Computed values

GaLi₂ (Cmcm), -1% uniaxial strain along [010] | LDA (VWN) | density of states within about 0.2 eV of the Fermi level: 0.236 states/eV per atom